DFT results

rhombohedral tin bismuth antimonide Sn3Bi2Sb6 in R-3m by r2SCAN+rVV10 → theoretical electronic band gap 0.00 eV
CsRe3O6F10 in P-1 by r²SCAN → theoretical electronic band gap 3.73 eV
tetragonal OPoTh in P4/nmm by HSE → theoretical electronic band gap 1.13 eV
orthorhombic magnesium nickel silicide Mg3Ni6Si5 in Pmmn by r²SCAN → theoretical electronic band gap 0.00 eV
PuPdSn in P63/mmc by HSE → theoretical electronic band gap 0.00 eV
triclinic potassium copper gold bromide KCuAuBr6 in P1 by HSE → theoretical electronic band gap 1.86 eV
Cs2PaUSe4 in P2/m by HSE → theoretical electronic band gap 0.00 eV
triclinic AmBaHfO6Sr in P-1 by r²SCAN → theoretical electronic band gap 0.61 eV